Q: What does r2SCAN meta-GGA give for a Si vacancy with added H near the interface of SiO2 on the polar faces of 4H-SiC (interface 1 (SiO$_2$ on the silicon face, (0001), of 4H-SiC), 3.2 Å into the 4H-SiC) (remark: one site in one model; the defect moves or rebonds away from this site; the same calculation in HSE06 missed its lab check)?
A: The +1/-1 CTL referenced to the 4H-SiC VBM is 0.83 eV.